Simulation summary

trigonal Mg₂Zn₄S₃Te₃ (space group P3m1, No. 156), antimony substitutional on sulfur (site 2 of 3), 1 in 9 by DFT-PBE (remark: doubtful) → net spin magnetization integrated over the cell 0.418 Bohr magnetons, highest spin moment of any atom 0.070 Bohr magnetons
LaBiGa2O6 (space group R3), neutral Ga vacancy (site 2 of 2), 30-atom cell by DFT-PBEsol (remark: doubtful) → net spin magnetization integrated over the cell 0.250 Bohr magnetons, highest spin moment of any atom 0.060 Bohr magnetons
cubic AlGa₃Sb₄ (space group P4̄3m, No. 215), germanium substitutional on antimony, 25% Ge by PBE+D3(BJ) (remark: doubtful) → net spin magnetization integrated over the cell 0.000 Bohr magnetons, highest spin moment of any atom 0.000 Bohr magnetons
zinc-blende InAs (space group F-43m), neutral As vacancy, 32-atom cell by DFT-PBE (remark: doubtful: the moment doesn't fit the electron count, so bands are partly filled on this k-mesh) → net spin magnetization integrated over the cell 0.748 Bohr magnetons, highest spin moment of any atom 0.043 Bohr magnetons
trigonal LuScO₃ (space group P3m1, No. 156), lead substitutional on scandium, 1 in 6 by DFT (LDA) (remark: doubtful) → net spin magnetization integrated over the cell 0.105 Bohr magnetons, highest spin moment of any atom 0.028 Bohr magnetons
rhombohedral NiO (space group R3̄m, No. 166), neutral interstitial fluorine, 28-atom cell by RPBE → net spin magnetization integrated over the cell 1 Bohr magnetons, highest spin moment of any atom 1.393 Bohr magnetons
tetragonal BaSrTi₂O₆ (space group P4mm, No. 99), neutral oxygen vacancy (site 4 of 4), 30-atom cell by DFT-PBEsol (remark: doubtful: the moment doesn't fit the electron count, so bands are partly filled on this k-mesh) → net spin magnetization integrated over the cell 1.069 Bohr magnetons, highest spin moment of any atom 0.117 Bohr magnetons
BN, neutral B vacancy in a sheet, under +1.6% of biaxial strain in its plane, 32-atom cell by DFT-PBE → net spin magnetization integrated over the cell 3 Bohr magnetons, highest spin moment of any atom 0.545 Bohr magnetons
trigonal Mg₄AsBr₃Cl₂ (space group P31m, No. 157), sulfur substitutional on bromine, 1 in 9 by LAK → net spin magnetization integrated over the cell 1 Bohr magnetons, highest spin moment of any atom 0.326 Bohr magnetons
GaN, lead substitutional on gallium, 1 in 18 by LAK → net spin magnetization integrated over the cell 0.927 Bohr magnetons, highest spin moment of any atom 0.180 Bohr magnetons
In3GaTe4 (space group P3m1), Cd substituting for In (site 2 of 3), 16.7% Cd by r²SCAN+D3(BJ) (remark: doubtful) → net spin magnetization integrated over the cell 0.139 Bohr magnetons, highest spin moment of any atom 0.025 Bohr magnetons
orthorhombic TiHfO₄ (space group Pmma, No. 51), neutral hafnium vacancy, 24-atom cell by revTPSS → net spin magnetization integrated over the cell 2 Bohr magnetons, highest spin moment of any atom 0.385 Bohr magnetons
monoclinic GeSiN₂O (space group P2₁, No. 4), sulfur substitutional on nitrogen (next to 1 Ge and 2 Si), 25% S by DFT-PBE → net spin magnetization integrated over the cell 1 Bohr magnetons, highest spin moment of any atom 0.597 Bohr magnetons
tetragonal CaF₂ (space group I4/mmm, No. 139), neutral interstitial copper, under +1% of biaxial strain in the (001) plane, 24-atom cell by PBE+D4 → net spin magnetization integrated over the cell 1 Bohr magnetons, highest spin moment of any atom 0.755 Bohr magnetons
tetragonal Cs₂PdCl₄ (space group P4/mmm, No. 123), neutral palladium vacancy, 28-atom cell by BLYP → net spin magnetization integrated over the cell 1.999 Bohr magnetons, highest spin moment of any atom 0.277 Bohr magnetons
rhombohedral Al₇P₂As₅ (space group R3m, No. 160), tin substitutional on arsenic (site 4 of 5), 1 in 15 by r²SCAN+rVV10 (remark: doubtful: the moment doesn't fit the electron count, so bands are partly filled on this k-mesh) → net spin magnetization integrated over the cell 0.556 Bohr magnetons, highest spin moment of any atom 0.069 Bohr magnetons
tetragonal HfZrGeTiO₈ (space group I4̄, No. 82), neutral germanium vacancy, 60-atom cell by DFT-r2SCAN → net spin magnetization integrated over the cell 4 Bohr magnetons, highest spin moment of any atom 0.759 Bohr magnetons
rhombohedral InAlO₃ (space group R32, No. 155), lead substitutional on indium, 1 in 8 by DFT-PBE → net spin magnetization integrated over the cell 0.924 Bohr magnetons, highest spin moment of any atom 0.214 Bohr magnetons
SnSi2O6 (space group C2), neutral Sn vacancy, 36-atom cell by DFT-r2SCAN → net spin magnetization integrated over the cell 4 Bohr magnetons, highest spin moment of any atom 0.726 Bohr magnetons
β-Si₃N₄, selenium substitutional on nitrogen (site 1 of 2), 1 in 16 by r²SCAN+D3(BJ) (remark: doubtful) → net spin magnetization integrated over the cell 0.000 Bohr magnetons, highest spin moment of any atom 0.000 Bohr magnetons
Na2PdC2 (space group P-3m1), neutral Pd-on-Na antisite, under -2% of biaxial strain in the (0001) plane (on the ordered crystal's own axes), 30-atom cell by optB86b-vdW (remark: doubtful) → net spin magnetization integrated over the cell 0.985 Bohr magnetons
monoclinic WMoS₃Se (space group Cm, No. 8), neutral molybdenum vacancy, 36-atom cell by DFT-PBE → net spin magnetization integrated over the cell 0.000 Bohr magnetons, highest spin moment of any atom 0.000 Bohr magnetons
monoclinic Bi₄S₃Te₃ (space group Cm, No. 8), neutral antisite bismuth on the sulfur sublattice (site 3 of 3), 30-atom cell by PBE+D3(BJ) (remark: doubtful) → net spin magnetization integrated over the cell 0.241 Bohr magnetons, highest spin moment of any atom 0.032 Bohr magnetons
Sc2InAlO6 (space group R3), Hf substituting for Sc (site 1 of 2), 1 in 8 by TPSS (remark: doubtful) → net spin magnetization integrated over the cell 0.481 Bohr magnetons, highest spin moment of any atom 0.148 Bohr magnetons
Cd5S3Se2 (space group R3m), In substituting for Cd (site 1 of 5), 6.67% In by HSE06+D3(BJ) (remark: doubtful) → net spin magnetization integrated over the cell 0.000 Bohr magnetons, highest spin moment of any atom 0.000 Bohr magnetons
rhombohedral MnFeC₂O₆ (space group R3̄, No. 148), gallium substitutional on carbon, 1 in 8 by PBEsol+U (remark: not the ground state) → net spin magnetization integrated over the cell 36.94 Bohr magnetons, highest spin moment of any atom 4.658 Bohr magnetons
tetragonal Mn₃O₄ (space group I4₁/amd, No. 141), chromium substitutional on manganese (site 1 of 2), 1 in 12 by PBE+U (remark: doubtful: the moment doesn't fit the electron count, so bands are partly filled on this k-mesh) → net spin magnetization integrated over the cell 13.63 Bohr magnetons, highest spin moment of any atom 4.476 Bohr magnetons
orthorhombic CuCrSnS₄ (space group Imma, No. 74), gallium substitutional on tin, 1 in 4 by DFT-PBEsol (remark: doubtful) → net spin magnetization integrated over the cell 0.000 Bohr magnetons, highest spin moment of any atom 2.477 Bohr magnetons
orthorhombic GeSi₃O₈ (space group Immm, No. 71), iron substitutional on silicon (site 2 of 2), 1 in 9 by DFT-r2SCAN → net spin magnetization integrated over the cell 2 Bohr magnetons, highest spin moment of any atom 1.568 Bohr magnetons
tetragonal Li₆O₂ClBr (space group P4/mmm, No. 123), magnesium substitutional on lithium (site 2 of 3), 1 in 18 by DFT-PBEsol → net spin magnetization integrated over the cell 1 Bohr magnetons, highest spin moment of any atom 0.045 Bohr magnetons
monoclinic Bi₄Se₃Te₃ (space group Cm, No. 8), germanium substitutional on bismuth (site 3 of 4), 1 in 12 by rVV10 (remark: doubtful: the moment doesn't fit the electron count, so bands are partly filled on this k-mesh) → net spin magnetization integrated over the cell 0.542 Bohr magnetons, highest spin moment of any atom 0.048 Bohr magnetons
rhombohedral GaAlSb₂ (space group R3m, No. 160), neutral antimony vacancy (next to 3 Al and 1 Ga), 28-atom cell by DFT-PBEsol (remark: doubtful) → net spin magnetization integrated over the cell 0.494 Bohr magnetons, highest spin moment of any atom 0.080 Bohr magnetons